An O atom (bonded to 1 In, 1 Ga and 1 Zn at 1.82 to 2.05 Å) in low-density non-crystalline InGaZnO<sub>4</sub> (mass density 5.24 g/cm³) (pristine, quenched model 8) was studied in HSE06 on r2SCAN geometries (remark: such values missed their lab check; a learned potential made the glass), where its ¹⁷O C_Q equals 6.06 MHz.